{"formula": "BaYAuTe₃", "sg": "Cmcm", "xc": "r²SCAN+rVV10", "density ρ [g/cc]": 7.06, "energy relative to competing phases [meV per atom]": -9, "cohesive energy E_c [eV atom⁻¹]": 4.44}
{"formula": "CoNi₂OsRhIr₂Pt₃", "sg": "P4mm", "xc": "GGA-PBEsol", "cell volume per atom [Å³/atom]": 13.2}
{"formula": "Zn₂AlSbTe₂", "sg": "Cc", "xc": "HSE06", "theoretical minimum direct band gap [eV]": 2.27, "theoretical band-gap energy (incl. SOC) [eV]": 2.01}
{"formula": "NaPd₃AsP₅", "sg": "C2/c", "xc": "r²SCAN", "average surface energy of the equilibrium crystal shape [J/m2]": 0.84, "Wulff area fraction of the main facet family [%]": 52, "flatness of the crystal's equilibrium form": 2.12, "elongation of the equilibrium crystal shape": 1.03, "formation energy of a 5 nm nanoparticle [eV atom⁻¹]": -0.342}
{"formula": "U3Ir3Sb4", "sg": "I-43d", "xc": "r²SCAN", "E_f [eV atom⁻¹]": -0.68}
{"formula": "SnWO4", "sg": "C2/c", "xc": "r²SCAN, of the electrons alone, at long wavelengths", "birefringence": 0.175, "refractive index n": 2.230}
{"formula": "La₃Pd₄Ge₄", "sg": "Immm", "xc": "r²SCAN+rVV10", "surface energy for the energetically favored orientation and termination [J/m2]": 1.22}
{"formula": "Se₂S₇", "sg": "P3₁21", "xc": "r²SCAN+rVV10", "modulus of rigidity (G) [GPa]": 4, "tensile modulus [GPa]": 11}
{"formula": "NiTi₂Mo₁₄S₃₁", "sg": "P1", "xc": "r²SCAN", "remark": "the magnetic order is undecided", "net magnetization [Bohr magnetons per atom]": 0.00}
{"formula": "Si4CS6", "sg": "F-43m", "case": "B on C's site", "xc": "r²SCAN+rVV10, against HSE06's band edges", "dopant acceptor level above the VBM [eV]": 0.13, "depth of the deepest CTL from the closest band edge [eV]": 0.13}
{"formula": "Pt₃InSn₅", "sg": "Imm2", "case": "(010) facet", "xc": "r²SCAN+rVV10", "WF [eV]": 4.70}
{"formula": "Cs₃ZnF₅", "sg": "I4/mcm", "case": "(101) facet, terminated at a different atomic plane", "xc": "r²SCAN", "E_surf [J/m2]": 0.36}